α-quartz SiO2 (P3221) | HSE06@PBE | calculated band gap: 7.7 eV [measured: band gap = 9.0 eV (quartz, approximate)]
Ge2Si (Imma), neutral Si on the Ge site (Si_Ge) (next to 2 Ge and 2 Si), Ge-rich limit, 30-atom supercell | PET-OMat-S (machine-learned potential) | energy of formation: 0.0 eV